{"compound": "β-silicon nitride", "system": "(0001) surface, 7.3 Å film", "method": "revPBE+D3", "surface energy [J/m2]": 3.08, "measured": "Si3N4 (phase not stated): mean surface energy 1.8 J/m² (clean powder surface)"}
{"compound": "HgZnSSe", "space_group": "R3m", "system": "(11-20) surface, 8.1 Å film", "method": "Stillinger-Weber (force field)", "surface energy [J/m2]": 0.79}
{"compound": "KAgSiO3", "space_group": "C2/c", "system": "(001) surface, 7.5 Å film", "method": "PBEsol", "surface energy [J/m2]": 0.25}
{"compound": "Cu3Zn2", "space_group": "Immm", "system": "(001) surface, 6.7 Å film", "method": "PBE", "surface energy [J/m2]": 1.45}
{"compound": "zinc germanium nitride (ZnGeN2)", "space_group": "R3m", "system": "(11-20) surface, 6.4 Å film", "method": "SevenNet-l3i5+D3(BJ) (machine-learned potential)", "surface energy [J/m2]": 1.53}
{"compound": "TiSnS4", "space_group": "Imma", "system": "(110) surface, 10.0 Å film", "method": "PET-OMAD-S (machine-learned potential)", "surface energy [J/m2]": 0.36}
{"compound": "indium monoselenide (InSe)", "space_group": "Pnnm", "system": "(010) surface, 16.6 Å film", "method": "PBE", "remark": "doubtful: it includes the strain energy of another functional's geometry", "surface energy [J/m2]": 0.42}
{"compound": "PbCd2S3", "space_group": "Imm2", "system": "(100) surface, 6.3 Å film", "method": "PBEsol", "surface energy [J/m2]": 0.32}